NaCdF3 (R-3) by DFT (r2SCAN) → formation enthalpy -2.64 eV atom⁻¹
RbInBr2F2 (P4/mmm) by DFT (r2SCAN) → formation enthalpy -2.15 eV atom⁻¹
cubic Mg3P2 by DFT (r2SCAN) → formation enthalpy -0.82 eV atom⁻¹ [expt.: formation enthalpy -464.6 kJ/mol (298 K, relative to white phosphorus)]
Pb2DyNbO6 (R3) by DFT (r2SCAN) → formation enthalpy -2.53 eV atom⁻¹